Computed values

According to PBEsol on r²SCAN geometries, Y on Hf's site (2.8 Å into the monoclinic HfO2(010) from the electrode's outer plane; nearest its centre are Y at 0.0 Å, O at 2.1 Å and O at 2.2 Å) in a stack of monoclinic HfO2(010) between TiN(001) electrodes (remark: atoms' shifts narrowly missed their lab check; one small model of the interface; the stack has a lower, rebuilt form) has an initial-state Hf 4f binding energy shift due to the defect, for a single atom 3.5 Å from the defect centre of 0.01 eV, a defect-induced Ti 2p core-level binding energy shift (initial-state approximation, mean of 2 atoms at 3.5 Å from the defect centre) of 0.06 eV and an initial-state O 1s binding energy shift due to the defect, for a single atom 3.6 Å from the defect centre of -0.10 eV.
At the PBEsol on HSE06 geometries level, an O vacancy (charge -1; spin moment 1 μB; 1.5 Å into the monoclinic HfO2 from the interface; nearest its centre are Hf at 1.9 Å, Hf at 2.1 Å and Hf at 2.3 Å) in a stack of monoclinic HfO2(001) film on an amorphous SiO2 substrate (remark: atoms' shifts narrowly missed their lab check; one small model of the interface) shows an initial-state Hf 4f binding energy shift due to the defect, for a single atom 1.9 Å from the defect centre of -0.87 eV, an initial-state Hf 4f binding energy shift due to the defect, for a single atom 2.1 Å from the defect centre of -0.29 eV, an initial-state Hf 4f binding energy shift due to the defect, for a single atom 2.3 Å from the defect centre of -0.63 eV, a defect-induced O 1s core-level binding energy shift (initial-state approximation, mean of 2 atoms at 2.6 Å from the defect centre) of -0.16 eV, an initial-state O 1s binding energy shift due to the defect, for a single atom 2.9 Å from the defect centre of -0.17 eV and a defect-induced O 1s core-level binding energy shift (initial-state approximation, mean of 2 atoms at 3.0 Å from the defect centre) of -0.21 eV.